Simulation summary

[HSE06 hybrid DFT] ordinary As-As bond with 2 additional fluorine atoms close to the interface between an Al2O3 overlayer and As-terminated In0.5Ga0.5As(001), in the In0.5Ga0.5As, 1.2 Å away from interface 1 with Al2O3, top (001) face, arsenic termination (remark: one site in one model; one charge is only metastable; the passivant doesn't stay bonded at the defect; the defect moves or rebonds away from this site; includes a wider rearrangement of the stack; this method missed its lab check): E(+2/0) − EV, with EV of In0.5Ga0.5As = -0.21 eV, E(+1/0) − EV, with EV of In0.5Ga0.5As = -0.94 eV, E(0/-1) − EV, with EV of In0.5Ga0.5As = 1.00 eV, E(0/-2) − EV, with EV of In0.5Ga0.5As = 0.69 eV